Calculated properties

When rhombohedral AgTi3S6 (R-3) is calculated with r2SCAN+rVV10, the computed band-gap energy is 0.00 eV.

When rhombohedral Cs2Rb3AgSb2 (R-3m) (element: Rb) is calculated with r2SCAN+rVV10, harmonic, the softest optical mode frequency at the Γ point (r2SCAN, negative for an unstable mode) is 35 cm^-1, the largest vibrational wavenumber at the Brillouin-zone centre (r2SCAN, LO shift omitted) is 184 cm^-1, the softest cell-doubling zone-boundary phonon in r2SCAN (imaginary frequencies given as negative) is 15 cm^-1, the softest unstable phonon frequency calculated with the r2SCAN functional (negative, or 0 if there is none) is 0 cm^-1, the upper limit of the r2SCAN phonon spectrum is 192 cm^-1 and the centre of gravity of the r²SCAN vibrational density of states is 66 cm^-1.

We ran r²SCAN on hexagonal LaPd3B2 (P6/mmm) and found that its density is 9.16 g/cc, its formation energy ΔEcp relative to the most competing phases is 303 meV per atom, its E_coh is 5.14 eV per atom and its D(EF) is 0.70 per eV per atom.

When tetragonal YPt2B2C (yttrium platinum borocarbide) (I4/mmm) is calculated with LDA, the 58.4 nm reflectivity calculated with time-dependent DFT is 11.9 %, the 30.4 nm reflectivity calculated with time-dependent DFT is 2.52 %, the TD-DFT optical penetration depth δp at λ = 58.4 nm is 8.5 nm and the TD-DFT optical penetration depth δp at λ = 30.4 nm is 12.6 nm.